r²SCAN on HSE06 geometries run on monoclinic HfO2, N_{O}-Ba_{Hf}, charge +2, spin 1/2, on the O site with 3 Hf at a mean 2.08 Å, about C1 symmetry, nucleus: O with 3 Hf at 2.10 to 2.16 Å, 2.65 Å from the atom with the most spin finished: ¹⁷O C_Q = 1.04 MHz, site spin magnetisation (Voronoi-cell integration) = 0.018 electrons
r²SCAN on HSE06 geometries run on monoclinic ZrO2 in P21/c, Os on Zr's site, charge -1, spin 1/2, about C1 symmetry, nucleus: O with 1 Os at 2.02 Å and 2 Zr at 2.04 to 2.09 Å, 2.02 Å from the atom with the most spin finished: ¹⁷O C_Q = -3.30 MHz, site spin magnetisation (Voronoi-cell integration) = 0.034 electrons